Computed values

## SrAg$_2$Al$_5$ (Immm)
HISS results
electronic density of states near the Fermi level (within about 0.4 eV): 0.242 states/eV per atom

## D022 VAl$_3$ (I4/mmm), Hf$_\text{Al}$ (site 2 of 2), 1 out of 27
MS1 results
electronic density of states near the Fermi level (within about 0.4 eV): 0.260 states/eV per atom

## HgSn3SbAs (P21/m)
PET-OMat-S (machine-learned potential) results
mean atomic volume: 28 A^3/atom

## Ru$_2$CoAgAl$_4$ (R$\bar{3}$m), Ru$_\text{Ag}^{0}$, 32-atom host supercell
r2SCAN meta-GGA results
mean outward displacement of first-shell atoms from the defect site: -0.043 Å
largest displacement magnitude among host-lattice atoms: 0.117 Å

## Ba$_2$TlNbO$_6$ (R$\bar{3}$), H$_\text{i}^{0}$, 30-atom simulation cell, with respect to the elemental phases
MACE-MPA-0 (machine-learned potential) results
formation energy E$_f$: 0.2 eV

## TiNi$_9$Zn$_2$ (P4/mmm), Va$_\text{Ni}^{0}$ (site 2 of 4), 48-atom host supercell
r2SCAN meta-GGA results
mean outward displacement of first-shell atoms from the defect site: -0.020 Å
largest displacement magnitude among host-lattice atoms: 0.072 Å

## (11$\bar{2}$0)-oriented Ba$_2$Pt surface (R$\bar{3}$m), d$_{slab}$ = 13.5 Å
WC results
work function: 2.3 eV

## CoI$_3$ (C2/m), Cl$_\text{I}$ (site 1 of 2), 1 out of 24
r²SCAN+rVV10 results
unit cell dimension a: 6.637 Å
b-axis length: 11.40 Å
lattice constant c: 6.799 Å
average distance from the dopant site to its 2 nearest neighbors: 2.310 Å
lattice volume change on a per-atom basis: -0.859 %

## Mg3ZnSeS2Te (Pmm2)
HSE06 hybrid DFT results
mean atomic volume: 25 A^3/atom

## (10$\bar{1}$0)-oriented Mg$_3$IrCu$_2$ surface (P$\bar{3}$m1), d$_{slab}$ = 7.6 Å
r²SCAN+SOC results
remark: doubtful
electronic density of states near the Fermi level (within about 0.2 eV): 0.344 states/eV per atom

## ordered In$_{0.125}$Ga$_{0.875}$As$_{0.25}$Sb$_{0.75}$ (P1), Va$_\text{Sb}^{0}$ (site 1 of 6), 32-atom simulation cell, with respect to the elemental phases
MS-PBEl results
remark: doubtful: it includes the strain energy of another functional's geometry
formation energy E$_f$: 2.6 eV

## (11$\bar{2}$0)-oriented BaPdZnAl surface (R3m), d$_{slab}$ = 6.5 Å
HSE06 hybrid DFT results
electronic density of states near the Fermi level (within about 0.2 eV): 0.349 states/eV per atom

## Si3Ge2Sn (Cm), (010) surface, 8.0 Å film, hydrogen-capped
sX-LDA results
calculated lowest direct band-gap energy E$_{dir}$: 1.345 eV

## (110)-oriented RuCo$_2$GeSi$_2$ surface (P4mm), d$_{slab}$ = 6.1 Å
HISS results
calculated VBM–CBM gap: 0.0 eV

## Li$_2$CdGe (Fm$\bar{3}$m), Va$_\text{Ge}^{0}$, 32-atom host supercell
LAK results
remark: doubtful
electronic density of states near the Fermi level (within about 0.4 eV): 0.262 states/eV per atom

## ZnSnO3 (C2)
HSE06 hybrid DFT results
calculated VBM–CBM gap: 2.2 eV
experimental value: ZnSnO3 (phase not stated): band gap 3.5 eV (1e+20 carriers per cm³)

## L12 Fe$_3$Ga (Pm$\bar{3}$m), Cu$_\text{Ga}$, 1 out of 8
DFT (PBEsol) results
unit cell dimension a: 3.590 Å
average distance from the dopant site to its 12 nearest neighbors: 2.523 Å
lattice volume change on a per-atom basis: -0.730 %

## H$_3$CdSI$_3$ (P1), isolated sheet, layer count 1
r²SCAN+rVV10 results
remark: doubtful
E$_{vac}$ − E$_{CBM}$: 2.8 eV

## Mg$_5$Au$_3$ (I4/mcm)
r2SCAN meta-GGA results
electronic density of states near the Fermi level (within about 0.4 eV): 0.254 states/eV per atom

## MoVS$_3$Te (P3m1), Cr$_\text{Mo}$ (3-fold site), 1 out of 6
r²SCAN+rVV10 results
remark: doubtful
electronic density of states near the Fermi level (within about 0.4 eV): 0.275 states/eV per atom
spin polarisation near the Fermi level: -25.44 %
net μ$_{spin}$ per cell: 6.177 Bohr magnetons
maximum local spin moment: 2.006 Bohr magnetons

## YSO (Cmce), Cu$_\text{i}^{0}$, 36-atom host supercell
r2SCAN meta-GGA results
largest displacement magnitude among host-lattice atoms: 0.317 Å

## YAg$_8$Al$_4$ (C2/m), In$_\text{Al}$, 1 out of 8
r2SCAN meta-GGA results
substitutional energy: 0.5 eV

## (100)-oriented CaRuCoAs$_2$ surface (I$\bar{4}$m2), d$_{slab}$ = 4.0 Å
DFT (PBEsol) results
mean nearest-neighbour distance: 2.434 Å
geometric slab thickness excluding atomic radii: 3.347 Å
minimum interatomic distance: 2.283 Å

## (110)-oriented Hf$_2$InB$_2$ surface (Cmmm), d$_{slab}$ = 9.1 Å
PET-MAD-S 1.6 (machine-learned potential) results
specific surface energy: 2.3 J/m²